[r2SCAN+rVV10] single Au atom on suspended single-layer GaSe with one V_Se in the top face, where it lands from below (remark: this method missed its lab check): out-of-plane position relative to the sheet center plane = -4.27 angstrom
[RPBE//rev-vdW-DF2] dissociation of adsorbed CH₂CNHCH₂ into adsorbed CH₂CNHCH and H on Co(0001): forward barrier E_a,fwd, referenced to the adsorbed reactant = 0.47 eV
[CCSD(T)//ωB97X-D3(BJ)] the gas-phase dissociative ionization e⁻ + InCl3(NH3) → InCl3 + NH3⁺ + 2 e⁻ (remark: not checked against measurements): thermochemical threshold at 0 K = 11.38 eV
[HISS] InP, Au incorporated on the In sublattice (Au_In), net spin 2 μB at charge 0 and 1 μB at charge -1 (remark: the spin is unsure): mass-weighted atomic displacement between the relaxed 0 and -1 charge states = 2.99 amu^½ Å, ΔR_max between charge states 0 and -1 = 0.13 angstrom